crystal; space group; functional; result
Ta3VAsP3; No. 25; DFT-PBEsol; average volume per atom 15 Å³/atom
Cs2LiCuMg2Te4; C222; DFT-HSE06; "calculated direct gap E_g^dir 3.01 eV; calculated energy gap including spin-orbit interaction 2.69 eV"